bilayer of MoSiGeN4 (N-Si-N-Mo-N-Ge-N from the bottom) with its upper layer shifted 5/12 of the cell's long diagonal from AbBcBbA AcCbCcA stacking, sites lettered from the bottom, anions in capitals, AbBcBbA BaAcAaB is at 1/3 | r2SCAN+rVV10 (remark: not checked against measurements) | energy of this stacking minus that of AbBcBbA BaAcAaB stacking 15.83 meV per unit cell | d_int (distance between the layers' facing atomic planes) 2.893 Å | electrostatic potential of the top vacuum region relative to the bottom one -1100.2 mV
an antiparallel bilayer of WGe2N4 midway between AbBcBbA BaAcAaB and AbBcBbA CbBaBbC stacking, sites lettered from the bottom, anions in capitals | DFT (LDA) (remark: not checked against measurements) | energy of this stacking minus that of AbBcBbA BaAcAaB stacking 40.00 meV per unit cell | d_int (distance between the layers' facing atomic planes) 2.988 Å